Q: What does r²SCAN give for one Ag atom inserted into an a-C:H network containing 36% hydrogen (charge +1 e, most stable site in each amorphous cell, cell-averaged) (remark: this method missed its lab check; the glass is a bond-switching model)?
A: The distance between Ag and the closest atom is 2.15 Å.